[DFT-r2SCAN] strontium zirconate (SrZrO₃) (R3̄c, No. 167): negative of the reaction energy with ice = 0.09 eV per molecule